Simulation summary

RPBE ΔSCF on r2SCAN+rVV10 geometries predicts that a surface Ru atom (bonded to 9 Ru, and to 2 C and Mg of the adsorbate; 0.1 Å above the adsorbate-free surface's top heavy atom; one of 2 alike) beside intact adsorbed MgCp2 on adsorbate-free Ru (0001) facet (θ = 0.99 nm⁻²) (remark: its lab check passed, but had no case like this; partly dissociated, with a bond stretched by over 18%) has a core-level Ru 3d5/2 binding energy (from the Fermi level, calibrated to one measured line) of 279.78 eV and a core-level Ru 3d5/2 binding-energy shift (relative to the substrate's own line) of -0.22 eV.